{"compound": "tetragonal ordered In0.5Al0.5P", "space_group": "P-4m2", "system": "substitutional Li on the In site (Li_In)", "method": "HSE06", "remark": "may be too deep", "emission bandwidth at 300 K for electron capture by a center of charge -1 [eV]": 0.27}
{"compound": "hexagonal titanium diboride (TiB2)", "space_group": "P6/mmm", "system": "Ca diffusion via vacancies, on Ti's site, paired with a vacancy of Ti", "method": "r²SCAN", "Bader charge of Ca in the lowest-energy configuration [e]": 1.14, "μ(Ca) in the lowest-energy state [μ_B]": 0, "ΔV_rel (ground state) [Å3]": 6.5, "d_min(Ca-B) in the lowest-energy configuration [Å]": 2.43, "d_min(Ca-Ti) in the lowest-energy configuration [Å]": 3.03}
{"compound": "hexagonal ruthenium metal (Ru)", "space_group": "P63/mmc", "system": "V randomly substituted for Ru, 3.1 per 100 lattice sites", "method": "LDA on PBEsol geometries", "N(E_F) [states/(eV atom)]": 0.81}
{"compound": "amorphous phase of In-Ga-Zn-O with 3:1:1 cation stoichiometry", "system": "Ga atom (bonded to 4 O; 3.82 Å from the defect) at an O vacancy (charge 0; the missing O was bonded to 3 In; nearest metals In at 1.7 Å, In at 1.9 Å, In at 2.0 Å, In at 3.6 Å and Zn at 3.7 Å)", "method": "r²SCAN", "remark": "such values missed their lab check; a learned potential made the glass", "C_Q(⁷¹Ga) [MHz]": 21.2, "asymmetry parameter η of the electric field gradient tensor": 0.23}
{"compound": "4H polytype of SiC (P6₃mc) in which tellurium occupies 1.56% of the carbon sites (7.6×10²⁰ dopants per cm³)", "system": "periodic array of neutral dopants, site beside 4 Si (hexagonal), at the undoped r2SCAN lattice, site symmetry m, no spin-orbit coupling", "method": "HSE06 on r2SCAN geometries", "remark": "not checked against measurements; another form is close in energy, and other methods may prefer it; one dopant per cell can't show mixed charge states", "number of mobile carriers per dopant in the bands of the host": 0.00}
{"compound": "the reaction cyclo[CH(O)CHCHCHCH]* → cyclo[CCHCH(O)CHCH]* + H* on Rh(100)", "method": "harmonic transition-state theory on rev-vdW-DF2", "remark": "this method missed its lab check on barriers", "log10 k_fwd (s⁻¹) at 200 °C": 5.3, "log10 k_fwd (s⁻¹) at 300 °C": 6.7, "log10 k_fwd (s⁻¹) at 400 °C": 7.7, "log10 of the reverse rate constant in s⁻¹ at 300 °C, per site at unit coverages": 9.1}
{"compound": "a free-standing (-111) film of 6 cation layers cut from monoclinic (P21/c) Hf0.5Zr0.5O2", "system": "Hf and Zr in alternate planes, bare, doped with 2 In for Hf and 1 O vacancy per 44 Å² cell, dopants in the second cation layer", "method": "r2SCAN+rVV10", "remark": "not checked against measurements; includes a move of the O vacancy to the surface", "E_sol(In) per In, bixbyite In2O3 absorbed, monoclinic HfO2 expelled [eV per In]": 0.711, "change in the vacuum level difference across the slab relative to the undoped slab (surface closer to the dopants minus surface farther away) [eV]": -0.74}
{"compound": "α-aluminum oxide", "space_group": "R-3c", "system": "substitutional Te on the O site (Te_O), net spin 1 μB at charge +1 and 0 μB at charge 0", "method": "r²SCAN", "remark": "such values missed their lab check", "E(q = +1, R_eq of q = 0) − E(q = +1, R_eq of q = +1) [eV]": 1.24, "Huang–Rhys S of the final charge state +1 after a vertical transition at the geometry of charge state 0": 28, "effective phonon energy at charge +1, +1/0 configuration coordinate [meV]": 35, "E(q = 0, R_eq of q = +1) − E(q = 0, R_eq of q = 0) [eV]": 1.34, "Huang–Rhys S of the final charge state 0 after a vertical transition at the geometry of charge state +1": 31, "effective phonon energy at charge 0, +1/0 configuration coordinate [meV]": 34}
{"compound": "reaction SiH2F2* → SiH2F* + F* on Si-terminated ZrSi2(021) (axes c < a < b)", "method": "r2SCAN+rVV10//rev-vdW-DF2", "remark": "not checked against measurements", "reaction energy for separately adsorbed reactants and products [eV]": -0.97}
{"compound": "β-Si3N4(0001) (NH2: 6.0/nm², NH: 6.0/nm²)", "system": "reaction N-WF3(NH2)2* + NH3 → N-WF2(NH2)3* + HF (co-reactant's ligand exchange; following N-H* + WF6 → N-WF5* + HF and then N-WF5* + NH3 → N-WF4(NH2)* + HF and then N-WF4(NH2)* + NH3 → N-WF3(NH2)2* + HF; the grafted W is bonded to one N of the surface; one surface proton has also moved), 1.50 nm² cell", "method": "transition-state theory on rev-vdW-DF2//r2SCAN+rVV10", "remark": "r2SCAN+rVV10 missed its lab check on barriers; a higher saddle may lie on the way; the products lie above the transition state", "log10 of the number of barrier crossings per second per free site from the gas at 1 Torr and 100 °C": -2.4, "log10 of the number of barrier crossings per second per free site from the gas at 1 Torr and 200 °C": -1.2, "log10 of the number of barrier crossings per second per free site from the gas at 1 Torr and 300 °C": -0.5, "log10 of the number of barrier crossings per second per free site from the gas at 1 Torr and 400 °C": 0.1}
{"compound": "Sn-substituted diamond (Fd-3m, Sn/(Sn+C) = 1.56%, Sn content 2.8×10²¹ cm⁻³)", "system": "periodic array of neutral dopants, at the undoped r2SCAN lattice, no spin-orbit coupling", "method": "r²SCAN", "remark": "not checked against measurements", "shift caused by doping in the lowest of the levels split from the top of the valence band [eV]": -1.062, "spectral weight w of the lowest-lying state split from the VB edge [%]": 31, "doping-induced shift of the second-lowest sublevel of the split valence band edge [eV]": 0.537, "SW of the 2nd-lowest VBM sublevel [%]": 64}
{"compound": "amorphous Ga2O3", "system": "Ga atom (bonded to 4 O; to 5 O without the defect; 2.14 Å from the defect) at an O vacancy (charge +2; the missing O was bonded to 3 Ga; nearest metals Ga at 2.1 Å, Ga at 2.1 Å, Ga at 2.2 Å, Ga at 3.1 Å and Ga at 3.1 Å)", "method": "r²SCAN", "remark": "not checked against measurements; a learned potential made the glass; without the cell's charged background, about 0.2 eV higher per unit of positive charge; with the core hole its sign may differ", "Ga 1s BE shift (initial state only) vs. mean Ga BE of the defect-free film [eV]": 0.19, "Ga 1s binding energy shift in the initial-state approximation, relative to the same atom without the defect [eV]": 0.82}
{"compound": "hexagonal molybdenum monocarbide (MoC)", "space_group": "P-6m2", "system": "Pd dissolved, rich limits set by the pure elements or spontaneous vacancies, ignoring other compounds", "method": "PBEsol on r2SCAN geometries", "remark": "not checked against measurements", "Q_int (equilibrium, Mo-rich, from the most stable site) [eV]": 7.90, "Q_int (equilibrium, C-rich, from the most stable site) [eV]": 8.35}
{"compound": "O interstitial near the amorphous HfO2/amorphous SiO2 interface", "system": "2.1 Å into the amorphous HfO2 from interface 2, bonded to 1 Hf + 1 Si at charge 0, bonded to 2 Hf + 1 Si at charge -2", "method": "HSE06", "remark": "one site in one model; a metastable level; its depth differs with its charge; this method missed its lab check", "trap energy E_T − E_V for the -1/-2 transition, with respect to the a-HfO2 valence band [eV]": 1.63, "thermodynamic transition level (-1/-2), energy below the conduction band minimum of amorphous HfO2 [eV]": 3.92, "trap energy E_T − E_V for the -1/-2 transition, with respect to the a-SiO2 valence band [eV]": 2.11, "thermodynamic transition level (-1/-2), energy below the conduction band minimum of amorphous SiO2 [eV]": 5.37}
{"compound": "cyclo[CH(O)CHCHCH2CHCH]* + O* → cyclo[CH(O)CHCHCHCHCH]* + OH* on Ir(100)", "method": "RPBE//rev-vdW-DF2", "activation barrier with respect to the separately adsorbed reactants [eV]": 1.07}
{"compound": "amorphous phase of In-Ga-Zn-O with 2:1:1 cation stoichiometry", "system": "O atom (neighbours Ga at 1.84 Å (which has 5 O), In at 2.11 Å (6 O), In at 2.30 Å (6 O), In at 2.39 Å (5 O); 2.74 Å from the defect) at interstitial H (charge -1; as H on metal; nearest metals In at 1.8 Å, Ga at 1.9 Å, Ga at 2.7 Å, Ga at 3.2 Å and In at 3.2 Å)", "method": "r2SCAN ΔSCF", "remark": "not checked against measurements; a learned potential made the glass; the structure isn't a minimum in HSE06; usually not the lowest form at this charge; includes a lasting rearrangement of the glass; without the cell's charged background, about 0.2 eV higher per unit of positive charge", "O 1s core-level shift (CLS) from the mean O binding energy in the pristine film [eV]": -0.26}